DFT results

Q: What does G0W0@r2SCAN + r2SCAN+rVV10 relaxation energies give for a substitutional Sb impurity at the W site in 2H-WSe2 (remark: a charge may not be stable; not converged with the cell's size; not checked against measurements)?
A: The (2−/−) charge transition level above the VBM is 1.37 eV.

Q: What does r2SCAN+rVV10+SOC give for manganese atom replacing molybdenum in a free-standing 2H-MoTe2 monolayer (remark: such values missed their lab check)?
A: The (2−/−) charge transition level above the VBM is 1.47 eV, the (2−/−) charge transition level below the CBM is -0.44 eV and the vacuum-aligned ε(-1/-2) is -3.47 eV.

Q: What does HSE give for a substitutional Ga impurity at the Al site in α-Al2O3 (net spin 0 μB at charge 0 and 1 μB at charge -1) (remark: one charge is never the lowest (negative U))?
A: The (−/0) charge transition level above the VBM is 7.80 eV and the (−/0) charge transition level below the CBM is 0.31 eV.

Q: What does HSE give for a substitutional F impurity at the O site adjacent to a substitutional N impurity at the O site in cubic Y2O3 (space group Ia-3) (in its lowest form at each charge) (remark: the pair may not be bound; not checked against measurements)?
A: The (+/3+) charge transition level above the VBM is 1.51 eV.